DFT results

According to r²SCAN, neutral B at an interstitial site in Al5Ge (space group Cmmm) (Ge-rich case, periodic cell with 36 atoms) has a formation energy E_f of 0.95 eV.

At the r2SCAN+D4 level, Ca5Ag4Zn (space group P4/mmm) shows a density of states N(E) averaged over approximately EF ± 0.2 eV of 0.702 states/eV per atom.

At the HSE level, Pb6SSe4Te (space group P1) shows a calculated largest energy gap near the Fermi level of 0.698 eV and a calculated energy separation between the highest filled and lowest empty states of 0.698 eV.

According to GGA-PBEsol, a substitutional Sn impurity at the Al site (site 1 of 3) in InGa4Al3As8 (space group Pm) (1-in-6 replacement) (remark: doubtful) has a substitution energy E_sub of 1.40 eV.